Crystal; Space group; Functional; Total magnetic moment per atom [μ_B/atom]
Na8Mg9Al6SiP16; No. 1; HSEsol; 0.00
MnFeCo4AlSi; No. 123; r2SCAN; 1.25